DFT results

formula, symmetry, system, theory, CBM depth below vacuum [eV]
monoclinic AsP, #12, "isolated sheet, 2-layer-thick film", HSE06+D3(BJ), 4.08
monoclinic SnCsFBr2, #11, "(010) slab, film thickness 10.9 Å", r2SCAN, 2.49
monoclinic ordered MgBr0.5I1.5, #6, "isolated sheet, layer count 1", rVV10, 2.94
K2OsO2Cl4, I4/mmm, "(101) surface, 21.7 Å film", HISS, 3.73